Simulation summary

r²SCAN+rVV10 gives HNMe2 adsorbed on Ru(0001), with a full layer of H in fcc hollows (non-dissociative adsorption, θ = 0.99 nm⁻²) a shortest adsorbate–surface N–Ru distance of 2.61 Å and a largest change in C-N bond length on adsorption of 0.010 Å. ωB97M-V/SMD//B3LYP-D4 with no outer waters gives [YCl(OH)(H2O)6]+ in aqueous media (CN 8 dodecahedron, mult. = 1) a HOMO energy of -10.089 eV, an E_LUMO (possibly a diffuse state) of 0.391 eV, a ΔG_solv (implicit solvent) of -377.5 kJ/mol and an electric dipole moment μ (centre-of-mass origin) of 4.25 D. r²SCAN+rVV10 gives wz-GaN with a cation-site Gd concentration of 50% (zero external stress, random alloy modelled by one Ga24Gd24N48 SQS) an ECN of Ga of 3.8, an average bond distance of Ga to its bonded neighbors of 1.971 Å, an ECN of Gd of 4.1, an average bond distance of Gd to its bonded neighbors of 2.296 Å, an ECN of N of 3.4 and an average bond distance of N to its bonded neighbors of 2.073 Å. transition-state theory with Eckart tunneling on ωB97M-V//ωB97X-D3(BJ) gives the protonolysis reaction HfCl4(g) + HI(g) → HfCl3I(g) + HCl(g) (remark: this method missed its lab check on rates) a decadic logarithm of the reaction rate constant in cm³ per molecule per second at 100 °C in the high-pressure limit of -19.1, a decadic logarithm of the reaction rate constant in cm³ per molecule per second at 200 °C in the high-pressure limit of -17.7, a decadic logarithm of the reaction rate constant in cm³ per molecule per second at 300 °C in the high-pressure limit of -16.8 and a decadic logarithm of the reaction rate constant in cm³ per molecule per second at 400 °C in the high-pressure limit of -16.1. r2SCAN meta-GGA gives the Si vacancy in sinoite (Si2N2O) (μ_tot(q = 0) = 0 μB, μ_tot(q = -1) = 1 μB, q = -1 in a metastable atomic configuration) (remark: one charge is never the lowest (negative U)) a total mass-weighted distortion ΔQ (0/-1) of 1.37 amu^½ Å and a maximum atomic displacement between charge states 0 and -1 of 0.13 Å. transition-state theory on r²SCAN+rVV10 (no better than guessing on published processes) gives the initial uptake of bis(ethylbenzene)molybdenum after the inhibitor bis(dimethylamino)dimethylsilane (100 Pa; a layer with a one-molecule gap in each cell wherever it stays) on W(110) (bare) against a-Si3N4 terminated by NH2 at 4.3 per nm² and NH at 4.3 per nm² (gas-phase precursor at a pressure of 10 Pa) (remark: this method missed its lab check on sticking probabilities; first steps on ideal surfaces, not a film's selectivity; one patch of a glass that a learned potential made; the slab has a lower form; this approach missed its lab check on selectivity; uptake on Si3N4 is rough; uptake on W(110) may be too high) a log10[uptake rate on W(110) / uptake rate on Si3N4] at 150 °C of 18.2, a log10[uptake rate on W(110) / uptake rate on Si3N4] at 250 °C of 16.1 and a log10[uptake rate on W(110) / uptake rate on Si3N4] at 350 °C of 14.6. ωB97M-V//ωB97X-D3(BJ) gives gaseous PH(iPr) (name: hydrido(isopropyl)phosphorus) a P 3p contribution to the orbital occupied by the extra electron at the optimized anion geometry of 93 % and a r_rms of the extra electron's orbital in the relaxed anion of 1.8 Å. r²SCAN+rVV10 gives In-substituted Al0.67Sc0.33N in the zinc blende structure, with an In cation site fraction of 12.5% (zero external stress, random alloy modelled by one Al26Sc16In6N48 SQS) an ECN of N of 3.8 and an average bond distance of N to its bonded neighbors of 1.977 Å. r²SCAN with HSE06 band edges gives Ti incorporated on the Be sublattice in bromellite (BeO) (chemical potentials referenced to the elemental phases) (remark: not checked against measurements) an energy of defect formation with the Fermi level at the gap centre of 3.53 eV and a thermodynamically stable charge state at EF = E_VBM + Eg/2 of 1 e. HSE06-D3//r²SCAN+rVV10 predicts that H2 adsorbed on bare α-quartz SiO2(0001), closed by siloxane bridges (coverage 0.70 per nm², intact) (remark: not checked against measurements) has an energy of adsorption, negative when adsorption is favorable of -0.07 eV. rev-vdW-DF2 predicts that an ordered monolayer of the aminosilane C16H21NSi (O-H* + R-SiMe2(NMe2) → O-SiMe2R* + HNMe2, R = biphenyl-4-yl) on OH-terminated α-Al2O3(0001) with a bridging OH density of 15.3 nm⁻² (packing density 2.04 molecules/nm², 2 per supercell) (remark: not checked against measurements) has an energy change per molecule on reaction of the gas with the uncoated surface (negative if energy is released) of -0.88 eV and a SAM formation energy per area vs the unfunctionalized surface and gas-phase precursor (favorable when negative) of -1.8 eV/nm². r2SCAN meta-GGA predicts that an O atom (bonded to 1 In, 1 Ga and 1 Zn; 2.99 Å from the defect) at an O vacancy holding one H (charge +1; as H on metal; the missing O was bonded to 2 In and 1 Ga; nearest metals Ga at 1.8 Å, In at 2.0 Å, In at 2.4 Å, Zn at 3.2 Å and Zn at 3.3 Å) in amorphous InGaZnO4 (cooled at 3 K/ps) (remark: such values missed their lab check; a learned potential made the glass) has a NQCC C_Q for ¹⁷O of 5.92 MHz and an EFG tensor asymmetry of 0.52. transition-state theory on r²SCAN+rVV10 (no better than guessing on published processes) predicts that the initial uptake of isopropoxodimethylaluminium after the inhibitor acetic acid (100 Pa; a full layer wherever it stays) on bare Cu(111) vs. a-Al2O3 (7.2 OH/nm²) (gas-phase precursor at a pressure of 10 Pa) (remark: this method missed its lab check on sticking probabilities; first steps on ideal surfaces, not a film's selectivity; one patch of a glass that a learned potential made; the slab has a lower form; this approach missed its lab check on selectivity; uptake on Al2O3 may be too low; uptake on Cu(111) is rough) has a log10[uptake rate on Cu(111) / uptake rate on Al2O3] at 150 °C of 15.5, a log10[uptake rate on Cu(111) / uptake rate on Al2O3] at 250 °C of 13.3 and a log10[uptake rate on Cu(111) / uptake rate on Al2O3] at 350 °C of 11.8. harmonic transition-state theory on r²SCAN+rVV10//rev-vdW-DF2 gives the reaction Mo(PhEt)2* + O* → Mo(cyclo[C(CHCH3)CHCHCHCHCH])(PhEt)* + OH* on Mo(110) precovered with 4.6 O per nm² (1.75 nm² cell, PhEt: ethylbenzene) (remark: the same calculation in rev-vdW-DF2 missed its lab check on clean surfaces' barriers; may be too fast, as any rise to the separated fragments isn't counted) a 200 °C forward rate constant per site at unit coverages, log10(k/s⁻¹) of -3.2, a 300 °C forward rate constant per site at unit coverages, log10(k/s⁻¹) of -0.4 and a 400 °C forward rate constant per site at unit coverages, log10(k/s⁻¹) of 1.6. ωB97M-V//ωB97X-D3(BJ) predicts that the gas-phase dissociation Cu(NH2)(acac)⁺ → Cu(NH2) + acac⁺ (rearranged) (acac: acetylacetonato) (remark: not checked against measurements; a ground state's spin is unsure; spin-contaminated) has a dissociation energy at 0 K of 3.50 eV. harmonic transition-state theory on rev-vdW-DF2 gives the reaction CCHCH2CH(O)CHC* → CCHCH(O)CH2CC* + H* on W(110) (remark: this method missed its lab check on barriers) a log10 of the forward rate constant in s⁻¹ at 200 °C of 8.7, a log10 of the forward rate constant in s⁻¹ at 300 °C of 9.5, a log10 of the forward rate constant in s⁻¹ at 400 °C of 10.0 and a base-10 logarithm of the per-site reverse rate constant in s⁻¹ at 300 °C and unit coverages of 0.3.